Simulation summary

With DFT-PBEsol, we obtain for KLaZr2O6 (Pmm2) (remark: doubtful) a m$_h$* (harmonic average over directions) of 2.079 mₑ. With DFT-PBE, we obtain for orthorhombic NbSiCSn (Pmm2, #25) an electronic density of states near the Fermi level (within about 0.2 eV) of 0.626 states/eV per atom and a Fermi velocity averaged over the Fermi surface of 3.230 10⁵ m/s.